DFT results

| Formula | Symmetry | Case | Theory | Remark | Result |
|---|---|---|---|---|---|
| Hf$_{5}$S$_{2}$Se$_{6}$Te$_{2}$ | P3m1, #156 | neutral Se vacancy (V$_{\mathrm{Se}}$) (site 1 of 6), simulation box of 45 atoms | rVV10 | - | DOS within ~0.4 eV of E$_{F}$ 0.333 states/eV per atom |
| Ti$_{4}$Zr$_{2}$HfN$_{7}$ | R3m, #160 | B-for-N substitution (B$_{\mathrm{N}}$) (site 7 of 7), 4.76% B doping | MS-B86bl | - | DOS within ~0.4 eV of E$_{F}$ 0.359 states/eV per atom |
| MgTi4SnC2 | P-6m2 | Pb substituting for Sn, 1 in 4 | HSE06 | - | DOS within ~0.4 eV of E$_{F}$ 0.356 states/eV per atom |
| CaPd6In6 | C2/m | - | HSE06 | - | DOS within ~0.4 eV of E$_{F}$ 0.390 states/eV per atom |
| Hf4Ru7Ge6 | Im-3m | Y substituting for Hf, 1 in 8 | HSE06 | - | DOS within ~0.4 eV of E$_{F}$ 0.249 states/eV per atom |
| In$_{4}$AgY$_{5}$ | P4/mmm, #123 | - | PBEsol | - | DOS within ~0.4 eV of E$_{F}$ 0.712 states/eV per atom |
| YbRhIn5 | P4/mmm | La substituting for Yb, 1 in 4 | r2SCAN | doubtful | DOS within ~0.4 eV of E$_{F}$ 1.071 states/eV per atom |
| MnNi2Al4 | R-3m | neutral Mn vacancy, 28-atom cell | LDA | - | DOS within ~0.4 eV of E$_{F}$ 0.498 states/eV per atom; spin polarisation in the vicinity of the Fermi level -35.03 %; total spin magnetic moment of the cell 5.625 μ_B; maximum atom-resolved spin moment 1.908 μ_B |
| Zn$_{2}$PdBa | Cmcm, #63 | - | OFR2 | - | DOS within ~0.4 eV of E$_{F}$ 0.490 states/eV per atom |
| Ir$_{3}$Si | I4/mcm, #140 | Ta-for-Ir substitution (Ta$_{\mathrm{Ir}}$) (13-fold site), 1 of 24 replaced | PBEsol | - | DOS within ~0.4 eV of E$_{F}$ 0.540 states/eV per atom |
| GaAlS$_{2}$Te | Cm, #8 | - | WC | - | DOS within ~0.4 eV of E$_{F}$ 0.141 states/eV per atom |
| Zr2IrNi3Si4 | P-4m2 | - | PBEsol | - | DOS within ~0.4 eV of E$_{F}$ 0.417 states/eV per atom |
| gamma2-Al$_{8}$Mn$_{5}$ | - | Hf-for-Mn substitution (Hf$_{\mathrm{Mn}}$) (next to 3 Al and 9 Mn), 1 of 10 replaced | PBEsol | - | DOS within ~0.4 eV of E$_{F}$ 0.620 states/eV per atom; spin polarisation in the vicinity of the Fermi level -31.32 %; total spin magnetic moment of the cell 15.35 μ_B; maximum atom-resolved spin moment 2.272 μ_B |
| 6R-TaS$_{2}$ | - | I-for-S substitution (I$_{\mathrm{S}}$) (site 1 of 4), 6.25% I doping | r2SCAN+rVV10 | doubtful: the cells may differ in a second way, such as a distortion that only some of them made, so their differences needn't come from the stated change | DOS within ~0.4 eV of E$_{F}$ 0.528 states/eV per atom |
| FePdCo$_{3}$ | Cmcm, #63 | - | r2SCAN | - | DOS within ~0.4 eV of E$_{F}$ 0.802 states/eV per atom; spin polarisation in the vicinity of the Fermi level -66.76 %; maximum atom-resolved spin moment 3.019 μ_B |
| AlRuZr | Cmcm, #63 | - | r2SCAN+D3(BJ)-ATM | - | DOS within ~0.4 eV of E$_{F}$ 0.534 states/eV per atom |
| CuFeSb | R-3m | Pd substituting for Cu (6-fold site), 1 in 8 | LDA | - | DOS within ~0.4 eV of E$_{F}$ 0.823 states/eV per atom; spin polarisation in the vicinity of the Fermi level -39.33 %; total spin magnetic moment of the cell 13.53 μ_B; maximum atom-resolved spin moment 1.965 μ_B |
| La2CuZn4Ga3 | C222 | In substituting for Zn (site 3 of 3), 1 in 12 | HSE06 | - | DOS within ~0.4 eV of E$_{F}$ 0.340 states/eV per atom |
| AlAu$_{2}$Sr$_{2}$ | C2/m, #12 | neutral Al vacancy (V$_{\mathrm{Al}}$), simulation box of 30 atoms | PBEsol | - | DOS within ~0.4 eV of E$_{F}$ 0.615 states/eV per atom |
| cubic inverse perovskite SnBa$_{3}$N | - | neutral N vacancy (V$_{\mathrm{N}}$), simulation box of 40 atoms | HLE17 | doubtful | DOS within ~0.4 eV of E$_{F}$ 0.971 states/eV per atom |
| Al$_{5}$NiTaTi | P4/mmm, #123 | Ge-for-Al substitution (Ge$_{\mathrm{Al}}$) (next to 8 Al and 4 Ta), 1 of 20 replaced | PBEsol | - | DOS within ~0.4 eV of E$_{F}$ 0.713 states/eV per atom; spin polarisation in the vicinity of the Fermi level 1.19 %; total spin magnetic moment of the cell 4.19 μ_B; maximum atom-resolved spin moment 0.426 μ_B |
| Sn$_{7}$Cu$_{2}$Sr$_{3}$ | P2/m, #10 | neutral Cu vacancy (V$_{\mathrm{Cu}}$), simulation box of 24 atoms | PBEsol | - | DOS within ~0.4 eV of E$_{F}$ 0.434 states/eV per atom |
| Sn$_{3}$In | I4/mmm, #139 | Cd-for-In substitution (Cd$_{\mathrm{In}}$), 1 of 9 replaced | MS-PBEl | - | DOS within ~0.4 eV of E$_{F}$ 0.512 states/eV per atom |
| 4Hb-TaSe$_{2}$ | - | N-for-Se substitution (N$_{\mathrm{Se}}$) (site 1 of 2), 1 of 24 replaced | r2SCAN | - | DOS within ~0.4 eV of E$_{F}$ 0.534 states/eV per atom |